crystal & symmetry & method & result \\
\hline
Ba$_{2}$Mg & I4/mmm, #139 & linear response in PBEsol & electron-phonon coupling parameter λ$_{el}$-ph 0.43 \\
RbCuSe & P63/mmc & r2SCAN+rVV10 & magnetic moment per atom 0.00 μB/atom \\
PaGa & Cmcm, #63 & DFT-r2SCAN & volume 22.7 Å3/atom \\
GaBrCl2 & C2/m & DFT-r2SCAN & V$_{zz}$(Cl) 21.42 10²¹ V/m²; Cl quadrupolar asymmetry parameter η$_{Q}$ 0.05; NQR frequency ν(³⁵Cl) 21.17 MHz; ³⁵Cl quadrupolar coupling constant C$_{Q}$ 42.31 MHz \\
Li3AuSe2 & R-3c & DFT-HSE06 & calculated electronic band gap 3.15 eV \\
LiSc$_{2}$TcAg$_{2}$ & P4/mmm, #123 & DFT-r2SCAN & room-temperature resistivity 15.3 uOhm cm \\
La$_{2}$TeI$_{2}$ & R-3m, #166 & linear response in PBEsol & electron-phonon coupling parameter λ$_{el}$-ph 0.40 \\
KMo$_{6}$S$_{8}$ & R-3, #148 & DFT-r2SCAN & rms electron velocity at the Fermi level 1.68 10⁵ m/s; largest plasma frequency divided by the smallest 1.03 \\